{"formula": "Hf3ZrIr4Ni4", "sg": "Cm, #8", "xc": "AM05", "remark": "doubtful: it includes the strain energy of another functional's geometry", "mixing enthalpy with respect to Cmcm HfIrNi and Cmcm ZrIrNi [meV atom⁻¹]": 0.507}
{"formula": "HfZrIr2Ni2", "sg": "Pm", "xc": "AM05", "remark": "doubtful: it includes the strain energy of another functional's geometry", "mixing enthalpy with respect to Cmcm HfIrNi and Cmcm ZrIrNi [meV atom⁻¹]": 0.912}